compound & space group & method & result \\
\hline
Tl4AtCl3 & #65 & r²SCAN+rVV10 & Tl–Cl nearest-neighbor distance 3.12 Å; Tl–At nearest-neighbor distance 3.43 Å \\
MoTbO4F & #14 & DFT-r2SCAN & me* 3.70 m₀ \\